First-principles data

Hg2AuCu (space group P4/mmm); r²SCAN+SOC; theoretical E_g 0.0 eV
Pd₂AuIn₄ (space group C2/m); DFT (r2SCAN) (remark: doubtful: the k-mesh, or the interpolation on it, may be too coarse; without LO-TO splitting); highest Γ-point phonon frequency 164 cm^-1
VIr₂Zn (space group P4/mmm), under biaxial strain of +2% in the (001) plane; AM05; electronic DOS in a window of about ±0.2 eV centered on the Fermi energy 0.772 states/eV per atom; average v_F 4.748 10⁵ m/s; half-trace of the in-plane stress tensor (compression negative) 5.179 GPa
Zn3In (space group R-3m); DFT (PBEsol); electronic DOS in a window of about ±0.2 eV centered on the Fermi energy 0.302 states/eV per atom; average v_F 12.45 10⁵ m/s; intraband plasma frequency ω_p (isotropic average) 10.11 eV; Drude ħω_p (ab-plane component) 10.74 eV; free-carrier plasma energy in the c direction 8.701 eV; direction-averaged ρλ 7.403 10⁻¹⁶ Ω m²